## orthorhombic RbKC2O2 in #63, uniaxial [010] strain of -3%
TASK results
remark: doubtful
hole mass (harmonic mean over directions): 3.102 m_e

## ThSi2-type barium digermanide
HSEsol results
calculated band gap: 0.00 eV
lab value: BaGe2 (orthorhombic, Pnma): band gap 1.0 eV

## orthorhombic Ti5NbIr6 in #71, lattice fixed to that of Ti5NbCo6
DFT (PBEsol) results
calculated band gap: 0.00 eV

## rhombohedral HgWF6 in #166
DFT (PBEsol) results
remark: doubtful
mean electron effective mass: 6.06 electron masses

## tetragonal Sm2CrMoO8 in #119, +4.5% uniaxial deformation along [001], cell otherwise fixed
DFT (r2SCAN) results
density of states within about 0.4 eV of the Fermi level: 0.658 states/eV per atom
spin polarisation near the Fermi level: 97.58 %
largest spin moment on one atom: 5.175 μB

## tetragonal K5PdAgO2 in #123, uniaxial [001] strain of -1%
M06-2X results
remark: doubtful
calculated smallest direct gap: 3.322 eV

## FePtAl in P63/mmc
DFT (LDA) results
density of states within about 0.2 eV of the Fermi level: 1.010 states/eV per atom
spin polarisation near the Fermi level: -61.77 %
largest spin moment on one atom: 2.466 μB

## trigonal VWSiC3 in #156
DFT (LDA) results
remark: doubtful: it includes the strain energy of another functional's geometry
formation energy: 0.24 eV per atom

## C10H8N2S2 in P21/c
MGGAC results
remark: doubtful
mean electron effective mass: 1.92 electron masses

## L12 PtNi3 in Pm-3m, +1% biaxial strain in the (111) plane
DFT (PBEsol) results
net magnetic moment: 0.60 μB per atom
lab value: unstrained PtNi3 (Cu3Au type, Pm-3m): saturation moment per atom 0.415 μB (0 K, ordered state)

## ZnAuSb in P63mc, +3% biaxial strain in the (0001) plane, other dimensions held
PET-OMat-S (machine-learned potential) results
energy relative to the unstrained cell: 12.62 meV/atom
mean in-plane stress, positive in tension: 1.929 GPa

## tetragonal V4GaSi in #123
DFT (PBEsol) results
reflectance at 589 nm: 51.72 %
refractive index at 589 nm: 3.878
extinction coefficient at 589 nm: 2.887
refractive index at 193 nm: 1.918
extinction coefficient at 193 nm: 2.079